Calculated properties

Q: What does B2GP-PLYP-D3(BJ)//ωB97X-D3(BJ) give for the gas-phase dissociative electron attachment e⁻ + ZrCpH3 → ZrCpH2⁻ + H (remark: not checked against measurements)?
A: The thermochemical threshold energy at 0 K is 2.44 eV.

Task: estimate the B2GP-PLYP-D3(BJ)//ωB97X-D3(BJ) result for the gas-phase dissociative ionization e⁻ + Fe(CO)4(CNMe) → Fe(CO)4 + CNMe⁺ + 2 e⁻ (CNMe: methyl isocyanide) (remark: this method's mean absolute error is over its lab check's limit; the double hybrid and the other functionals disagree; a ground state's spin is unsure; spin-contaminated).
Answer: thermochemical threshold energy at 0 K 14.85 eV

Q: What does r2SCAN-D4//ωB97X-D3(BJ) give for the gas-phase ion-pair formation e⁻ + SiEtF → SiF⁻ + C2H5⁺ + e⁻ (remark: not checked against measurements)?
A: The thermochemical threshold energy at 0 K is 10.03 eV.

Task: estimate the r2SCAN-D4//ωB97X-D3(BJ) result for the gas-phase dissociative electron attachment e⁻ + Ru(NH2)2 → Ru(NH2)⁻ + NH2 (remark: not checked against measurements; a ground state's spin is unsure).
Answer: thermochemical threshold energy at 0 K 2.37 eV

Task: estimate the r2SCAN-D4//ωB97X-D3(BJ) result for the gas-phase dissociative ionization e⁻ + TeHPh → TeH + Ph⁺ + 2 e⁻ (remark: not checked against measurements).
Answer: thermochemical threshold energy at 0 K 10.69 eV

Q: What does CCSD(T)//ωB97X-D3(BJ) give for the gas-phase ion-pair formation e⁻ + ZrCpBr → ZrBr⁺ + Cp⁻ + e⁻ (remark: not checked against measurements)?
A: The thermochemical threshold energy at 0 K is 9.87 eV.

Task: estimate the B2GP-PLYP-D3(BJ)//ωB97X-D3(BJ) result for the gas-phase DEA channel InCl$_2$(OH$_2$) + e⁻ → InCl(OH$_2$)⁻ (as loosely bound fragments) + Cl (remark: not checked against measurements).
Answer: thermochemical threshold energy at 0 K 1.52 eV

Q: What does PBE0-D3(BJ)//ωB97X-D3(BJ) give for the gas-phase dissociative ionization e⁻ + SnH(NMe2)2 → Sn(NMe2)2⁺ + H + 2 e⁻ (remark: not checked against measurements)?
A: The thermochemical threshold energy at 0 K is 8.15 eV.

Task: estimate the CCSD(T)//ωB97X-D3(BJ) result for gas-phase negative ion formation via e⁻ + C$_4$H$_2$ → CHCCC + H⁻ (parent molecule: butadiyne) (remark: not checked against measurements).
Answer: thermochemical threshold energy at 0 K 4.98 eV

Q: What does CCSD(T)//ωB97X-D3(BJ) give for the gas-phase dissociative electron attachment e⁻ + GeMe3F → GeMe3 + F⁻ (remark: not checked against measurements)?
A: The thermochemical threshold energy at 0 K is 2.49 eV.

Q: What does B2GP-PLYP-D3(BJ)//ωB97X-D3(BJ) give for the gas-phase dissociative electron attachment e⁻ + Co(C2Me2)(CO)(NO) → Co(C2Me2)(CO)⁻ + NO (C2Me2: 2-butyne) (remark: not checked against measurements; a ground state's spin is unsure; spin-contaminated)?
A: The thermochemical threshold energy at 0 K is 1.91 eV.

Q: What does PBE0-D3(BJ)//ωB97X-D3(BJ) give for dissociative ionization of gaseous NiO(OH) to NiO⁺ + OH + 2e⁻ by electron impact (remark: not checked against measurements)?
A: The thermochemical threshold energy at 0 K is 12.58 eV.

Task: estimate the B2GP-PLYP-D3(BJ)//ωB97X-D3(BJ) result for the PF$_3$⁻ + Pt(PF$_3$)$_3$ fragmentation channel in DEA to gaseous Pt(PF$_3$)$_4$ (remark: not checked against measurements).
Answer: thermochemical threshold energy at 0 K 1.74 eV

Task: estimate the CCSD(T)//ωB97X-D3(BJ) result for the gas-phase dissociative ionization e⁻ + V(SiH3)3 → V(SiH3)2⁺ (rearranged) + SiH3 + 2 e⁻ (remark: not checked against measurements; a large triples correction).
Answer: thermochemical threshold energy at 0 K 7.70 eV

Task: estimate the CCSD(T)//ωB97X-D3(BJ) result for gas-phase dissociative attachment (e + Ga(SH) → SH + Ga⁻) (remark: not checked against measurements; an atom's spin-orbit lowering may be too small).
Answer: thermochemical threshold energy at 0 K 3.28 eV

Q: What does B2GP-PLYP-D3(BJ)//ωB97X-D3(BJ) give for the O$_2$CH⁻ + Sn(O$_2$CH) fragmentation channel in DEA to gaseous Sn(O$_2$CH)$_2$ (remark: not checked against measurements)?
A: The thermochemical threshold energy at 0 K is 0.80 eV.

Task: estimate the r2SCAN-D4//ωB97X-D3(BJ) result for the gas-phase dissociative electron attachment e⁻ + SbH2(OEt) → SbH(OEt) + H⁻ (remark: not checked against measurements).
Answer: thermochemical threshold energy at 0 K 1.99 eV

Q: What does PBE0-D3(BJ)//ωB97X-D3(BJ) give for the gas-phase dissociative electron attachment e⁻ + Ru(allyl)(CO)3 → Ru(CO)3 + allyl⁻ (remark: not checked against measurements)?
A: The thermochemical threshold energy at 0 K is 2.18 eV.

Task: estimate the B2GP-PLYP-D3(BJ)//ωB97X-D3(BJ) result for the gas-phase dissociative electron attachment e⁻ + Co(iPr-amd) → Co + iPr-amd⁻ (iPr-amd: N,N'-diisopropylacetamidinato) (remark: not checked against measurements; spin-contaminated; an electronic state is unsure).
Answer: thermochemical threshold energy at 0 K 0.67 eV

Q: What does ωB97M-V//ωB97X-D3(BJ) give for dissociative ionization of gas-phase HfClBr$_2$ by electron impact to give HfBr$_2$⁺ + Cl + 2e⁻ (remark: not checked against measurements)?
A: The thermochemical threshold energy at 0 K is 12.62 eV.

Q: What does CCSD(T)//ωB97X-D3(BJ) give for dissociative ionization of gas-phase WSCl$_3$ by electron impact to give WCl$_3$⁺ + S + 2e⁻ (remark: not checked against measurements; some of this molecule's thresholds have a large triples correction; a ground state's spin is unsure)?
A: The thermochemical threshold energy at 0 K is 13.20 eV.

Q: What does PBE0-D3(BJ)//ωB97X-D3(BJ) give for dissociative electron attachment to gas-phase PtBr(CO)$_2$ producing PtBr(CO)⁻ and CO (remark: not checked against measurements)?
A: The thermochemical threshold energy at 0 K is -2.30 eV.

Q: What does B2GP-PLYP-D3(BJ)//ωB97X-D3(BJ) give for dissociative ionization of gaseous SiFBr$_2$I into SiFBrI + Br⁺ + 2 e⁻ by electron impact (remark: not checked against measurements)?
A: The thermochemical threshold energy at 0 K is 15.48 eV.

Q: What does r2SCAN-D4//ωB97X-D3(BJ) give for the gas-phase dissociative electron attachment e⁻ + Sc(vinyl)Cl2 → Sc(vinyl)Cl + Cl⁻ (remark: not checked against measurements)?
A: The thermochemical threshold energy at 0 K is 1.77 eV.